At the DFT (r2SCAN) level, Ga_i near the a-HfO₂/a-In₃GaZn₂O₈ interface (3.5 Å into the amorphous HfO2 from interface 1, bonded to 5 O at charge +3, bonded to 1 Hf + 3 O at charge +1) (remark: one site in one model; one charge is only metastable; not converged with the cell's size; the same calculation in HSE06 missed its lab check) shows a Fermi level above the amorphous In₃GaZn₂O₈ VBM at which charge states +3 and +2 have equal formation energy of 2.43 eV, a Fermi level above the amorphous In₃GaZn₂O₈ VBM at which charge states +3 and +1 have equal formation energy of 1.93 eV and a Fermi level above the amorphous In₃GaZn₂O₈ VBM at which charge states +2 and +1 have equal formation energy of 1.44 eV.